DFT results

Compound & System & Theory & Remark & Result \\
\hline
N-decorated V_O near the interface between Al$_2$SiO$_5$ and GaN(0001) & 0.8 Å deep in a-Al$_2$SiO$_5$ on Ga-face GaN (0001), interface 1 & HISS & one site in one model; the glass itself may hold the carrier; the same calculation in HSE06 missed its lab check & +3/+2 trap level above the GaN valence band edge 0.08 eV \\
H-decorated V_N near the interface between Al$_2$O$_3$ and GaN(0001) & in the GaN, 1.5 Å away from interface 1 with Al$_2$O$_3$, gallium face (0001) & HSE & one site in one model; the passivant doesn't stay bonded at the defect; includes a wider rearrangement of the stack; its depth differs with its charge; this method missed its lab check & +4/+2 trap level above the GaN valence band edge 1.48 eV; +2/0 trap level above the GaN valence band edge 2.60 eV \\
(V_N + F) near the interface of polar-oriented GaN with overlying Si$_3$N$_4$ & in the GaN, 6.0 Å away from interface 2 with Si$_3$N$_4$, nitrogen face (000-1) & r²SCAN & one site in one model; a metastable level in HSE06; the same calculation in HSE06 missed its lab check & +2/+1 trap level above the GaN valence band edge 2.28 eV; +1/0 trap level above the GaN valence band edge 1.76 eV \\
(V_N + Cl) near the interface of polar-oriented GaN with overlying SiO$_2$ & in the GaN, 1.3 Å away from interface 1 with SiO$_2$, gallium face (0001) & TASK & one site in one model; the same calculation in HSE06 missed its lab check & +2/+1 trap level above the GaN valence band edge 1.48 eV; +1/0 trap level above the GaN valence band edge 2.43 eV \\
a Ga vacancy near the interface of pseudomorphic Al0.5Ga0.5N on GaN(0001) & 3.6 Å into the GaN from interface 1, the Ga face, (0001), of GaN against Al0.5Ga0.5N, at a site bonded to 4 N & TASK & one site in one model; a metastable level in HSE06; the defect moves or rebonds away from this site; the same calculation in HSE06 missed its lab check & +3/+2 trap level above the GaN valence band edge 0.45 eV \\
Ga vacancy near the HfO$_2$/GaN(0001) interface & interface 2: N-polar GaN(000-1) against HfO$_2$, site 1.6 Å into GaN with 4 N neighbours & HSE & one site in one model; a metastable level; includes a wider rearrangement of the stack; not converged with the cell's size; this method missed its lab check & +3/+2 trap level above the GaN valence band edge 0.90 eV; E$_C$ − E$_t$ (+3/+2, GaN) 2.31 eV; thermodynamic transition level ε(+3/+2) relative to the valence band maximum of amorphous HfO$_2$ 1.57 eV; separation between the amorphous HfO$_2$ conduction-band edge and the +3/+2 trap level, E$_C$ − E$_t$ 3.98 eV; 0/-3 trap level above the GaN valence band edge 2.44 eV; -2/-3 trap level above the GaN valence band edge 1.54 eV \\